Simulation summary

the gas-phase ligand exchange NbBr5 + Al(CH3)2Cl → NbBr4Cl + Al(CH3)2Br; ωB97X-D3(BJ); Nb-Br distance (reacting bond in the first reactant): 2.45 Å; Nb-Br Mayer bond order (reacting bond in the first reactant): 1.16; Hirshfeld charge on the Nb in the first reactant: 0.61 e; Al-Cl distance (reacting bond in the second reactant): 2.11 Å; Al-Cl Mayer bond order (reacting bond in the second reactant): 1.14; Hirshfeld charge on the Al in the second reactant: 0.58 e
NbBr5 + Si2H6 → Nb(SiH3)Br4 + SiH3Br (silylation, gas phase); ωB97X-D3(BJ); Nb-Br distance (reacting bond in the first reactant): 2.45 Å; Nb-Br Mayer bond order (reacting bond in the first reactant): 1.16; Hirshfeld charge on the Nb in the first reactant: 0.61 e; Si-Si distance (reacting bond in the second reactant): 2.33 Å; Si-Si Mayer bond order (reacting bond in the second reactant): 0.95; Hirshfeld charge on the Si at the reaction site in the second reactant: 0.2 e
ligand-exchange pathway from NbBr5 + Al(CH3)3 to Nb(CH3)Br4 + Al(CH3)2Br in the gas phase; ωB97X-D3(BJ); Nb-Br distance (reacting bond in the first reactant): 2.45 Å; Nb-Br Mayer bond order (reacting bond in the first reactant): 1.16; Hirshfeld charge on the Nb in the first reactant: 0.61 e; Al-C distance (reacting bond in the second reactant): 1.96 Å; Al-C Mayer bond order (reacting bond in the second reactant): 1.05; Hirshfeld charge on the Al in the second reactant: 0.59 e
vapor-phase conversion of NbBr5 and SiH3 into NbBr4 and SiH3Br by an abstraction mechanism; ωB97X-D3(BJ); Nb-Br distance (reacting bond in the first reactant): 2.45 Å; Nb-Br Mayer bond order (reacting bond in the first reactant): 1.16; Hirshfeld charge on the Nb in the first reactant: 0.61 e